crystal & case & theory & remark & result \\
\hline
step in which adsorbed CCHCHCHCHC and adsorbed O react to give adsorbed CCHCHCCHC and adsorbed OH on Ru(0001) & - & rev-vdW-DF2 & not checked against measurements & reaction energy relative to isolated adsorbed species, without coadsorbate interactions 0.44 eV \\
clean W(110) surface & reaction benzotriazole → C6H5N3* (with its ring open), cell footprint 1.13 nm² & rev-vdW-DF2//r2SCAN+rVV10 & not checked against measurements & reaction energy from the separated reactants to the adsorbed products -4.60 eV \\
amorphous SiO2 with 4.1 OH per nm², carrying the product of O-H* + Ru(PhEt)(Et-chd) → O-Ru(PhEt)(Et-chd·H)* & reaction Ru(PhEt)(Et-chd·H)* + H2 → Ru(Et-chd·H)(H2)* + PhEt, 1.45 nm² cell & optB88-vdW//r2SCAN+rVV10 & not checked against measurements; one patch of a glass that a learned potential made; the precursor's own reaction is doubtful; the slab has a lower form & reaction energy from the separated reactants to the separated products 1.58 eV \\
loss of a C atom from CCHC* to the Ni(111) surface, leaving CHC* + C* & - & r2SCAN+rVV10//rev-vdW-DF2 & not checked against measurements & reaction energy relative to isolated adsorbed species, without coadsorbate interactions 0.21 eV \\
H-transfer step from adsorbed CH3CH2CH3 to the Cu(111) surface, CH3CH2CH3* → CH3CH2CH2* + H* & - & r2SCAN+rVV10//rev-vdW-DF2 & not checked against measurements & reaction energy relative to isolated adsorbed species, without coadsorbate interactions 0.73 eV \\
the reaction TaCp(CO)* → Ta(CO)* + (Cp)* on Si-terminated TaSi2(10-12) & - & rev-vdW-DF2 & this method puts whole depositions too far uphill; the surface itself rearranges & reaction energy relative to isolated adsorbed species, without coadsorbate interactions 1.46 eV \\
amorphous Al2O3 with 7.2 OH per nm² & reaction OctPO3H2 → C8H18O3P* + H* (by O-H scission; OctPO3H2 = octylphosphonic acid), 2.22 nm² cell & HSE06-D3(BJ)//r2SCAN+rVV10 & not checked against measurements; one patch of a glass that a learned potential made; other bonds change too; the slab has a lower form & reaction energy to the adsorbed products relative to the separated reactants (annealed surface) -2.81 eV \\
fragmentation Ta(NH)F(a) → TaF(a) + NH(a) on (10-11)-oriented ε-TaN with nitrogen termination & - & r2SCAN+rVV10//rev-vdW-DF2 & this method puts whole depositions too far uphill & reaction energy relative to isolated adsorbed species, without coadsorbate interactions 0.28 eV \\
amorphous Si4O5N2 network & reaction Si-O + NH3 → Si-NH2 + H-O of one molecule with one Si-O bond, 3 typical bonds, averaged & rev-vdW-DF2 on r2SCAN+rVV10 geometries & the same calculation in r2SCAN+rVV10 missed its lab check on reaction energies; a learned potential made the glass; at some sites the attacked bond doesn't fully break & reaction energy ΔE referenced to the isolated molecule and the bare glass, negative if favorable 1.60 eV \\
Al–Cl bond cleavage in adsorbed Al(CH3CH(CH2)CH3)Cl to give adsorbed Al(CH3CH(CH2)CH3) and Cl on Al/Rh-terminated RhAl(110) & - & rev-vdW-DF2 & this method puts whole depositions too far uphill & reaction energy relative to isolated adsorbed species, without coadsorbate interactions -0.02 eV \\
the reaction MoH2Cp2* + O* → MoH2(cyclo[CCHCHCHCH])(Cp)* + OH* on Mo(111) & - & rev-vdW-DF2 & this method puts whole depositions too far uphill & reaction energy relative to isolated adsorbed species, without coadsorbate interactions -1.22 eV \\
NH2/NH-terminated amorphous Si3N4 (4.3 NH2/nm², 4.3 NH/nm²) & reaction Ru(PhEt)(Et-chd) → Ru(PhEt)* + Et-chd (Ru(PhEt)(Et-chd) = (1-ethyl-1,4-cyclohexadiene)(ethylbenzene)ruthenium) at a full inhibitor layer of acetic acid (bound by AcOH + NH2* → C2H3O2* + NH3; 4.3 per nm²), cell footprint 1.16 nm² & r2SCAN+rVV10 & not checked against measurements; a spectator ligand has slipped on or left its metal; its edge-sharing tetrahedra may be unusually reactive; one patch of a glass that a learned potential made; the separated products may be too high; the slab has a lower form & reaction energy from the separated reactants to the separated products 2.21 eV \\
otherwise clean (001) surface of Si0.25Ge0.75, 2×1 reconstructed & reaction H* + H* → H2(g) (recombinative desorption) at neighbouring atoms of two dimers in one row (Si-H and Si-H), cell cross-section 2.51 nm² parallel to the surface & RPBE//r2SCAN+rVV10 & not checked against measurements; one random arrangement of the alloy & reaction energy ΔE_r to the isolated products 1.36 eV; reaction energy with products still adsorbed 1.39 eV; desorption energy of the gas-phase product -0.02 eV \\
formation of Mo(PF3)3* and PF3* from Mo(PF3)4* on (10-11)-oriented hexagonal MoSi2 with a terminating Si layer & - & r2SCAN+rVV10//rev-vdW-DF2 & this method puts whole depositions too far uphill & reaction energy relative to isolated adsorbed species, without coadsorbate interactions -1.47 eV \\
the reaction cyclo[CH(Si)CHCHCHCH]* → (Cp)* + Si* on Si-terminated CoSi2(111) & - & optB88-vdW//rev-vdW-DF2 & not checked against measurements & reaction energy relative to isolated adsorbed species, without coadsorbate interactions 0.31 eV \\
cyclo[CH(SiH2)CHCHCHCH](a) → Cp(a) + SiH2(a) step on a Mo3Si(110) slab with Si termination & - & rev-vdW-DF2 & not checked against measurements & reaction energy relative to isolated adsorbed species, without coadsorbate interactions -0.04 eV \\